{"compound": "monoclinic hafnium oxide", "system": "Pd(Hf), charge +1, spin 1/2, about C1 symmetry, nucleus: Hf with 7 O at 2.04 to 2.32 Å, 2.32 Å from the atom with the most spin", "method": "HSE06", "remark": "hardly checked against measurements for such a metal; the isotropic part lacks core polarization", "smallest-magnitude principal value of the ¹⁷⁷Hf hyperfine tensor [MHz]": -11.0, "principal component of A(¹⁷⁷Hf) with the second-largest magnitude [MHz]": -11.7, "principal component of A(¹⁷⁷Hf) with the largest absolute value [MHz]": -13.2}
{"compound": "HZO (HfZrO₄)", "space_group": "Pc", "system": "La(Zr)–Al(Hf) center, polar orthorhombic phase, Hf and Zr in alternate (001) planes, charge -1, spin 1/2, about C1 symmetry, nucleus: Hf with 7 O at 2.02 to 2.35 Å, 3.65 Å from the atom with the most spin", "method": "HSE06", "remark": "this charge is never the stable one; the isotropic part lacks core polarization", "smallest-magnitude principal value of the ¹⁷⁷Hf hyperfine tensor [MHz]": -3.27, "principal component of A(¹⁷⁷Hf) with the second-largest magnitude [MHz]": -6.48, "principal component of A(¹⁷⁷Hf) with the largest absolute value [MHz]": -6.94}